Computed values

Task: estimate the MS2 result for Cu2NCl [P3m1].
Answer: density of states within about 0.2 eV of the Fermi level 0.585 states/eV per atom, mean Fermi velocity 3.132 10⁵ m/s, spin polarisation near the Fermi level -32.55 % and largest spin moment on one atom 0.275 μB